| crystal | space group | case | functional | remark | result |
|---|---|---|---|---|---|
| YSc4O | Cmcm | (110) slab | r2SCAN | - | electron work function 2.90 eV |
| Si2BP | I-42d | carriers: holes | HSE06 with spin-orbit coupling where it matters, at 300 K | - | HSE06 hole DOS mass 0.70 m_0 |
| HgZn2Te3 | Cc | - | r2SCAN | - | crystal density 6.45 g cm⁻³; energy above the convex hull of competing phases 6 meV/atom; E_coh per atom 2.14 eV/atom |
| CsCuO2 | Cmcm | - | strained cells' stresses (r2SCAN+U) | - | input longitudinal modulus for the AMSET calculation 52 GPa |
| Mg2NbN3 | P2_1/c | - | HSE06 | - | calculated bandgap energy 2.37 eV |
| defect chalcopyrite ZnGa2S4 | - | - | HSE06+D3 | - | V/N 20.2 Å^3/atom |
| In3PTe3 | Pmn2_1 | - | HSE06 | - | calculated bandgap energy 0.58 eV |
| Ti4FeZn | P4/mmm | - | r2SCAN, for the best-conducting or the mean polarisation | above a zero of ε1 at 0.95 eV that is too damped to count | energy of the first plasmon for the polarisation of highest conductivity or averaged over polarisations 16.33 eV |